gas-phase reaction GaF3 + H2O → GaF2(OH) + HF by ωB97M(2)//PBE0-D3(BJ) (remark: not checked against measurements) → enthalpy change of the reaction at 298 K 13.6 kJ mol⁻¹